[HSE06 hybrid DFT] orthorhombic Al1 P3 Sr3 [Cmce, #64], P monovacancy (V_P), 16g (0.16, 0.2, 0.62) (remark: further charges may be stable): charge-state transition level (3+/2+) referenced to the VBM = 0.23 eV, charge-state transition level (3+/2+) under the CBM = 1.57 eV, charge-state transition level (2+/+) referenced to the VBM = 0.71 eV, charge-state transition level (2+/+) under the CBM = 1.08 eV
[r2SCAN meta-GGA] orthorhombic N1 Nb1 O3 Sr2 [Cmcm, #63], (110) surface plane, outermost layer a half-occupied layer of O, subsurface O: average surface stress (fxx + fyy)/2 (positive in tension) = -0.9 N/m
[r2SCAN meta-GGA] rhombohedral Bi6 O12 Se1 [R-3, #148], (11-20) surface plane, outermost layer Bi, subsurface O and BiO: shift of the outer Bi atoms toward the vacuum, relative to the slab midplane = -0.19 Å
[HSE06 hybrid DFT] orthorhombic Cs2 Li1 O4 V1 [Cmc2₁, #36], (110) surface plane, outermost layer Cs, subsurface O and O, from the bulk band edges: IP = 5.73 eV
[r2SCAN+rVV10] monoclinic Ir1 La4 S1 Se2 [P2/m, #10], (001) surface plane, outermost layer a half-occupied layer of La, subsurface La and IrS: work function = 2.68 eV
[r2SCAN+rVV10] orthorhombic Au1 Rb1 Se3 U1 [Cmcm, #63], (011) surface plane, outermost layer Au, subsurface Se: shift of the outer Au atoms toward the vacuum, relative to the slab midplane = -0.46 Å
[r2SCAN meta-GGA] orthorhombic Be2 N3 P1 [Cmc2₁, #36]: shortest P–N distance = 1.61 Å, shortest Be–N distance = 1.72 Å
[RPA+ on r2SCAN's orbitals] 3C-carborundum, vacancy-assisted diffusion of substitutional S on Si sites, +1 charge state, unpaired electrons: 1 (remark: r2SCAN's gap at that k-point is only 0.49 eV in one structure, and the RPA is unsure at small gaps; The program warned of lost_moment; this method missed its lab check): migration energy Em for 3D transport = 6.13 eV
[HSE06 hybrid DFT] petedunnite (CaZnSi₂O₆) [C2/c, #15], O monovacancy (V_O), on the 8f position with (x, y, z) = (0.14, 0.25, 0.68) (remark: further charges may be stable): charge-state transition level (2+/0) referenced to the VBM = 3.59 eV, charge-state transition level (2+/0) under the CBM = 2.59 eV
[r2SCAN meta-GGA] orthorhombic disilicon dinitride oxide, diffusion of interstitial P, -1 charge state (remark: this method missed its lab check): Em along [0 0 1] = 1.48 eV
[r2SCAN+rVV10 with HSE06 band edges] monoclinic As2 S2 Se1 [P2₁/c, #14], native S interstitial (Sᵢ), at the defect's most favorable μ limit: defect formation energy E^f for a mid-gap Fermi level = 0.81 eV
[r2SCAN meta-GGA] tetragonal Au4 Ti1 [I4/m, #87], (101) surface plane, outermost layer a half-occupied layer of Au, subsurface Ti: work function = 4.20 eV
[r2SCAN with HSE06 band edges] orthorhombic calcium indium sulfide (CaIn₂S₄) [Cccm, #66], Ni substituting for In (Ni_In), at the defect's most favorable μ limit: defect formation energy E^f for a mid-gap Fermi level = 0.82 eV
[r2SCAN meta-GGA] orthorhombic B4 Cr1 Pr1 [Pbam, #55], (100) surface plane, outermost layer B, subsurface B and PrCrB: shift of the outer B atoms toward the vacuum, relative to the slab midplane = -0.41 Å
[r2SCAN+rVV10 with HSE06 band edges] 2H-tungsten(IV) sulfide [P6₃/mmc, #194], interstitial Ni (Niᵢ) (remark: further charges may be stable): unpaired electron number in the q = +1 state = 1, unpaired electron number in the q = 0 state = 0.00
[r2SCAN with HSE06 band edges] hexagonal yttrium indate (YInO₃) [P6₃cm, #185], Sn substituting for In (Sn_In), at the defect's most favorable μ limit (remark: further charges may be stable): defect formation energy E^f for a mid-gap Fermi level = -0.79 eV